[HSE06] triclinic NaLiLu2(NO3)8 (P1, triclinic): decomposition energy (negative if stable) = -2 meV per atom
[r2SCAN+U] rhombohedral Y4Co3MnO14 (R-3m, rhombohedral): volumetric mass density = 5.63 g/cm^3, decomposition energy (negative if stable) = 44 meV per atom
[r2SCAN] triclinic Nb3Cr2In (P-1, triclinic): formation energy per atom = 0.06 eV atom⁻¹
[r2SCAN] triclinic CaZr5C3 (P-1, triclinic): formation energy per atom = -0.68 eV atom⁻¹
[HSE06] PdPS (Pbcn): computed minimum vertical gap between the valence and conduction bands = 1.97 eV [experiment: optical gap = 1.38 eV (single crystal, 298 K, optical transmission)]
[r2SCAN+rVV10] tetragonal Ti2RuO7 (P4_2/mnm, tetragonal): computed bandgap = 0.63 eV
[r2SCAN] SrAcFe3O7 (P21): highest magnetic moment on any atom = 3.57 μ_B, magnetization = 0.00 T, lowest energy among non-FM spin configurations, referenced to FM = -241 meV per magnetic atom
[AFQMC on cohesion (with the RPA's size correction)] cubic Cs4SiTe4 (P-43m, cubic): E_coh (AFQMC) = 2.88 eV atom⁻¹, fraction of the cohesive energy due to electron correlation = 41 %
[RPBE] cubic Ta2Ni3CuGa2 (Pn-3m, cubic), compare: mixture: V_0 (RPBE) = 13.89 Å3/atom, formation energy computed using the RPBE functional = -0.234 eV atom⁻¹
[r2SCAN+U] CoO2 (I-42d): highest magnetic moment on any atom = 2.80 μ_B, magnetization = 0.00 T, lowest energy among non-FM spin configurations, referenced to FM = -657 meV per magnetic atom
[r2SCAN+rVV10] monoclinic Ti2Ni3As4 (P2_1/m, monoclinic): decomposition energy (negative if stable) = 54 meV per atom, density of states at the Fermi level = 0.69 per eV per atom
[r2SCAN] trigonal InWO (P-3, trigonal): volumetric mass density = 10.15 g/cm^3, decomposition energy (negative if stable) = 103 meV per atom, cohesive energy per atom = 5.35 eV atom⁻¹, density of states at the Fermi level = 0.25 per eV per atom
[r2SCAN] tetragonal TiAg4 (231) (I4/m, tetragonal): surface formation energy = 1.32 J m⁻²
[r2SCAN+rVV10] Ni2MoS5 (Pm): atomic volume = 18.9 Å3/atom
[r2SCAN] Au2Ga2SiO4 (P1): net magnetization = 0.00 μB/atom
[r2SCAN+rVV10] tetragonal AgTlGe2As4 (I-4, tetragonal): computed bandgap = 0.00 eV
[r2SCAN+U] rhombohedral Sr6BiFe(BO3)6 (R-3, rhombohedral) (remark: not an altermagnet): current spin polarization P (maximized over direction) = 0.00 %, max. AM spin splitting = 0.00 eV, average AM spin splitting = 0.000 eV
[r2SCAN+rVV10] monoclinic Ir2OS3 (P2_1/c, monoclinic): atomic volume = 15.1 Å3/atom
[r2SCAN] hexagonal Ba4BiFe5O13 (P6_3mc, hexagonal): volumetric mass density = 5.96 g/cm^3, decomposition energy (negative if stable) = 70 meV per atom, cohesive energy per atom = 5.20 eV atom⁻¹
[r2SCAN] monoclinic Cd3MnFe7GaS16 (C2, monoclinic): highest magnetic moment on any atom = 4.14 μ_B, magnetization = 0.00 T, lowest energy among non-FM spin configurations, referenced to FM = -441 meV per magnetic atom
[r2SCAN] orthorhombic Hf2Nb2Fe4Ge3Si4 (Cmm2, orthorhombic): incompressibility = 136 GPa
[r2SCAN] rhombohedral ScAlO3 (R-3, rhombohedral): net magnetization = 0.00 μB/atom
[PBEsol] tetragonal Ti4Cr2AlSn (P-4m2, tetragonal): modulus of rigidity = 51 GPa, elastic modulus = 135 GPa
[r2SCAN] trigonal YNb3Fe8 (P3m1, trigonal): net magnetization = 1.37 μB/atom
[r2SCAN+rVV10] triclinic Cu2CSe3 (P-1, triclinic): formation energy per atom = 0.14 eV atom⁻¹
[r2SCAN] cubic WMn3C (Pm-3m, cubic): incompressibility = 230 GPa
[r2SCAN+rVV10] ZrSiTe4 (Cmc21): net magnetization = 0.00 μB/atom
[r2SCAN+rVV10] tetragonal ordered InAs0.8P0.2 (P-4m2, tetragonal): formation energy per atom = -0.36 eV atom⁻¹
[HSE06] monoclinic Ba6Si2OS (P2_1/c, monoclinic): computed minimum vertical gap between the valence and conduction bands = 1.19 eV
[r2SCAN] monoclinic ZrTa5C2 (P2_1/m, monoclinic): atomic volume = 15.3 Å3/atom
[HSE06] monoclinic PbAlF7 (P2_1, monoclinic): computed minimum vertical gap between the valence and conduction bands = 3.97 eV
[r2SCAN] hexagonal FeNiP (P-62m, hexagonal): highest magnetic moment on any atom = 2.63 μ_B, magnetization = 0.00 T, absolute DOS spin polarization at E_F = 0.00 %, lowest energy among non-FM spin configurations, referenced to FM = -65 meV per magnetic atom